Simulation summary

* SnSrLi2O4 in #121: r2SCAN ρ 4.65 g/cm3, energy relative to the most stable decomposition products 48 meV atom⁻¹, cohesion energy 4.71 eV/atom
* In2Ca2O5 in #62: HSE06 minimum vertical separation between the two lowest conduction bands near the CBM (HSE06, up to 5 eV) 0.72 eV